| Compound | Case | Method | Remark | Decadic logarithm of the rate coefficient in s⁻¹ for reaction out of the adsorbed state at 250 °C |
|---|---|---|---|---|
| methylated amorphous SiO2 with 2.8 Si-CH3/nm² and 1.4 OH/nm² (model of SiOCH) | reaction O-H* + Hf(MeCp)2Me(OMe) → O-Hf(MeCp)2(OMe)* + CH4 (Hf(MeCp)2Me(OMe) = methoxo(methyl)bis(methylcyclopentadienyl)hafnium), lateral cell area 1.45 nm², under 10 Pa of gas | transition-state theory on HSE06-D3(BJ)//r²SCAN+rVV10 | r2SCAN+rVV10 missed its lab check on sticking probabilities; one patch of a glass that a learned potential made; the slab may have a lower form; with estimated vibrations | 5.5 |